DFT results

1. Sc<sub>4</sub>Sb<sub>2</sub>AsTe in No. 10, Co-on-As substitution (Co<sub>As</sub>), 1-in-4 replacement: HSE06 hybrid DFT energy of substitution 4.8 eV